Calculated properties

LDA predicts that As<sub>5</sub>Ga<sub>7</sub>P<sub>2</sub> [Cm] has a calculated largest E<sub>g</sub> near the Fermi energy of 0.723 eV and a calculated energy gap between occupied and unoccupied states of 0.723 eV.

HSE06+D3(BJ) predicts that a neutral Se interstitial in Mo5S3Se7 [Cm] (45-atom cell) has a calculated largest E<sub>g</sub> near the Fermi energy of 1.425 eV and a calculated energy gap between occupied and unoccupied states of 1.425 eV.

DD-PBE0 gives a neutral He interstitial defect in H<sub>6</sub>RuYb<sub>2</sub> [Fm-3m] (supercell of 36 atoms) (remark: 4f levels left out) a calculated largest E<sub>g</sub> near the Fermi energy of 4.294 eV and a calculated energy gap between occupied and unoccupied states of 4.294 eV.

r²SCAN gives Ag<sub>3</sub>C<sub>6</sub>CdN<sub>6</sub>Rb [P312] a calculated largest E<sub>g</sub> near the Fermi energy of 2.908 eV and a calculated energy gap between occupied and unoccupied states of 2.908 eV.